| formula | symmetry | system | method | volume [Å³ per atom] |
|---|---|---|---|---|
| Sc$_{3}$Se$_{2}$S$_{2}$ | C2/m | [010] axis strained uniaxially by -2% | PET-OMat-S (machine-learned potential) | 22.2 |